{"formula": "monoclinic ZrO2", "case": "scandium-vacancy pair (Sc_Zr–V_O), charge +2, spin 1/2, on the O site with 3 Zr at a mean 2.09 Å, about C1 symmetry, nucleus: O with 2 Zr at 2.05 to 2.18 Å and 1 Sc at 2.11 Å, 2.51 Å from the atom with the most spin", "xc": "r2SCAN on HSE06 geometries", "quadrupole coupling eQVzz/h of ¹⁷O [MHz]": 1.98, "net spin on the atom (in its Voronoi cell) [electrons]": 0.148}
{"formula": "zircon-type HfSiO4", "case": "titanium-hydrogen pair (Ti_Hf–H_i), charge 0, spin 1/2, about C1 symmetry, nucleus: O with 1 Si at 1.62 Å, 1 Hf at 2.11 Å and 1 Ti at 2.17 Å, 2.17 Å from the atom with the most spin", "xc": "PBEsol on HSE06 geometries", "remark": "the sign means little, as η is near 1", "quadrupole coupling eQVzz/h of ¹⁷O [MHz]": -2.63}
{"formula": "alpha-Al2O3", "case": "rhenium dopant on an aluminum site, charge +2, spin 1, about C1 symmetry, nucleus: O with 1 Re at 1.90 Å and 3 Al at 1.90 to 2.11 Å, 1.9 Å from the atom with the most spin", "xc": "PBEsol on HSE06 geometries", "remark": "the sign means little, as η is near 1", "quadrupole coupling eQVzz/h of ¹⁷O [MHz]": 2.59}
{"formula": "HfZrO4", "sg": "#7", "case": "lanthanum-hydrogen pair (La_Zr–H_i), polar orthorhombic phase, Hf and Zr in alternate (001) planes, charge -1, spin 1/2, about C1 symmetry, nucleus: O with 2 Hf at 2.13 to 2.19 Å and 2 Zr at 2.14 to 2.18 Å, 2.18 Å from the atom with the most spin", "xc": "r2SCAN on HSE06 geometries", "remark": "this charge is never the stable one", "quadrupole coupling eQVzz/h of ¹⁷O [MHz]": -0.98, "net spin on the atom (in its Voronoi cell) [electrons]": 0.074}
{"formula": "monoclinic HfO2", "sg": "#14", "case": "aluminum-niobium pair (Al_Hf–Nb_Hf), charge -1, spin 1/2, about C1 symmetry, nucleus: O with 1 Al at 2.10 Å, 2 Hf at 2.15 to 2.35 Å and 1 Nb at 2.24 Å, 2.24 Å from the atom with the most spin", "xc": "PBEsol on HSE06 geometries", "remark": "the sign means little, as η is near 1", "quadrupole coupling eQVzz/h of ¹⁷O [MHz]": 1.56}
{"formula": "ZnO", "case": "copper-sulfur pair (Cu_Zn–S_O), charge +2, spin 1/2, about C1 symmetry, nucleus: O with 4 Zn at 1.97 to 2.00 Å, 2.87 Å from the atom with the most spin", "xc": "r2SCAN on HSE06 geometries", "quadrupole coupling eQVzz/h of ¹⁷O [MHz]": -0.69, "net spin on the atom (in its Voronoi cell) [electrons]": 0.007}